Formula  Symmetry  Case  Method  Defect formation enthalpy ΔH_f [eV]
Mg2Zn3Te5  I-4m2  neutral Zn-on-Mg antisite, 30-atom cell, from the pure elements  PET-OMat-S+D3(BJ) (machine-learned potential)  0.81